Simulation summary

Calculations on C2N2Te3 (Pnma) with r²SCAN+D3(BJ) yield a me* of 0.64 m_e.
Calculations on ZnInGaSe3Te (P1, #1) (+2.4% uniaxial strain parallel to [100]) with r²SCAN yield a me* of 0.16 m_e.
Calculations on SrHOCl (P63mc) (+1.5% biaxial strain in the (11-20) plane) with r²SCAN yield a me* of 0.42 m_e.
Calculations on BaZrSn2O7 (C2, #5) with AM05 yield a me* of 0.45 m_e.
With r²SCAN, we obtain for MgMoN2 (P63/mmc) (+3% biaxial strain in the (0001) plane, other dimensions held) a me* of 0.55 m_e.
With PBEsol, we obtain for NaBaHgBi (F-43m, #216) (ε_biax = +1% in the (111) plane) (remark: doubtful) a me* of 0.16 m_e.
Calculations on SrClI (C2/m) with r²SCAN+D3(BJ) (remark: doubtful) yield a me* of 0.85 m_e.
Calculations on InGaTeS5 (P1, #1) with MS1 yield a me* of 0.93 m_e.
Calculations on CsRbI2O6 (Pm, #6) with PBEsol yield a me* of 0.54 m_e.
With HSE06, we obtain for rhombohedral perovskite LaGaO3 ([0001], [1-100] shear strain component = +3.6%) a me* of 0.46 m_e.
With PBEsol, we obtain for hexagonal SrNiO3 (P63/mmc, #194) (-1.5% uniaxial strain parallel to [1-100]) (remark: doubtful) a me* of 1.20 m_e.
Calculations on zinc-blende Si0.5Ge0.5 (F-43m, #216) with rSCAN yield a me* of 0.27 m_e.
With PBEsol, we obtain for CsBiF4 (C2, #5) (remark: doubtful) a me* of 1.35 m_e.
With r²SCAN+rVV10, we obtain for C10H4Cl5NO2S (P-1) (-3% uniaxial strain along [001], other dimensions held) (remark: doubtful) a me* of 4.02 m_e.
Calculations on Li6TaBiO8 (Fmm2, #42) (-1% uniaxial strain parallel to [010]) with r²SCAN+SOC yield a me* of 1.10 m_e.
Calculations on Cs2TlCl3 (Immm, #71) with LDA (remark: doubtful) yield a me* of 0.69 m_e.
With PBEsol, we obtain for Cs3MoO3Br3 (R3) (remark: doubtful) a me* of 4.06 m_e.
Calculations on BiSbSe2Te (R-3m) with rev-vdW-DF2 yield a me* of 0.11 m_e.
Calculations on TiSn3S7Se (R3m, #160) (+1% uniaxial strain parallel to [0001]) with PBEsol yield a me* of 0.62 m_e.
With r²SCAN, we obtain for wurtzite MgSe (P63mc) (-2.25% uniaxial strain along [11-20], other dimensions held) a me* of 0.22 m_e.
Calculations on C7H4Cl2O (P21, #4) (ε_biax = -3% in the (001) plane) with r²SCAN+D3(BJ) yield a me* of 2.95 m_e.
Calculations on Y3AlTe6 (R-3) with r²SCAN yield a me* of 0.55 m_e.
Calculations on AgZn2GaS2Se2 (Cm) with r²SCAN yield a me* of 0.18 m_e.
With PBEsol, we obtain for chalcopyrite MgSiN2 (ε_biax = -2.4% in the (001) plane) a me* of 0.40 m_e.